DFT-r2SCAN gives skutterudite RhAs$_3$ an interband imaginary permittivity ε″ at 0.5 eV of 4.5, an interband imaginary permittivity ε″ at 0.75 eV of 3.6, an interband imaginary permittivity ε″ at 1 eV of 3.2, an interband imaginary permittivity ε″ at 1.25 eV of 3.3, an interband imaginary permittivity ε″ at 1.5 eV of 5.2 and an interband imaginary permittivity ε″ at 2 eV of 13.

DFT-r2SCAN predicts that cubic Ba$_2$RhAuZn$_6$ (Fm-3m) has an interband imaginary permittivity ε″ at 3 eV of 13 and an interband imaginary permittivity ε″ at 5 eV of 5.0.